First-principles data

Crystal, Symmetry, Case, Functional, Remark, Result
ferroelectric orthorhombic HfO2, -, "Si dopant on a Hf site next to a Ti dopant on a Hf site (SiHf–TiHf), in its lowest form at each charge", r²SCAN, not checked against measurements, "V_rel (q = 0) -5.0 Å3; formation energy sensitivity to equibiaxial tensile strain in the (001) plane for the defect with charge 0, ∂E_form/∂ε -14 meV/%; dE_f/dε (uniaxial stress ∥ [100], tensile ε > 0, q = 0) -104 meV/%"
zinc-blende InP, F-43m, "Ag on In's site, in its lowest form at each charge", DD-r2SCAN, -, "relaxation volume ΔV_rel of the -2 charge state, Fermi energy at the valence band edge -3.9 Å3; V_rel (q = -2, EF = CBM) -31.9 Å3; slope of defect formation energy vs. (001) biaxial tensile strain, charge state -2, Fermi level at VBM 16 meV/%; formation energy change per unit tensile strain under [110] uniaxial stress, q = -2, EF at the valence band maximum 8 meV/%"
beta-Ga2O3, C2/m, "F dopant on an O site next to a Fe dopant on a Ga site (FO–FeGa), in its lowest form at each charge", DD-r2SCAN, not checked against measurements, V_rel (q = 0) 5.5 Å3
corundum (Al2O3), -, "Hf dopant on an Al site next to a N dopant on an O site (HfAl–NO), in its lowest form at each charge", HSE, not checked against measurements, "relaxation volume ΔV_rel of the +1 charge state, Fermi energy at the valence band edge 12.3 Å3; V_rel (q = +1, EF = CBM) 20.5 Å3"
HfZrO4, Pc, "C dopant on an O site next to a Sr dopant on a Hf site (CO–SrHf), an ordered alloy, in its lowest form at each charge", r²SCAN, not checked against measurements, "V_rel (q = 0) 18.4 Å3; formation energy sensitivity to equibiaxial tensile strain in the (001) plane for the defect with charge 0, ∂E_form/∂ε -378 meV/%; dE_f/dε (uniaxial stress ∥ [100], tensile ε > 0, q = 0) -31 meV/%"
Ge, -, "substitutional N atom next to a substitutional Sn atom (NGe–SnGe), in its lowest form at each charge", DD-r2SCAN, -, "V_rel (q = 0) -11.7 Å3; formation energy sensitivity to equibiaxial tensile strain in the (001) plane for the defect with charge 0, ∂E_form/∂ε 70 meV/%; minimum ∂E_form/∂ε over orientations, uniaxial tension along [110] with lateral relaxation, charge state 0 33 meV/%; highest slope of formation energy vs. tensile strain among defect orientations, uniaxial stress along [110], charge 0 36 meV/%"
4H-SiC, -, "As dopant on a Si site next to a vacancy on the Si sublattice (AsSi–VSi), in its lowest form at each charge", DD-r2SCAN, the spin is unsure; not checked against measurements, "relaxation volume ΔV_rel of the -1 charge state, Fermi energy at the valence band edge 4.9 Å3; V_rel (q = -1, EF = CBM) 4.5 Å3; slope of defect formation energy vs. (001) biaxial tensile strain, charge state -1, Fermi level at VBM -82 meV/%; lowest slope of formation energy vs. tensile strain among defect orientations, uniaxial stress along [100], charge -1, Fermi level at the valence band maximum -39 meV/%; max. dE_f/dε over orientations (uniaxial stress ∥ [100], tensile ε > 0, q = -1, EF = E_VBM) -24 meV/%"
Ni3Si, Pm-3m, "interstitial I, most stable site, I takes a site of Si and pushes that atom out, I next to 12 Ni, host Ni/Si displaced off the lattice sites", r²SCAN, "rough, from a coarse k-mesh", defect relaxation volume 32.1 Å3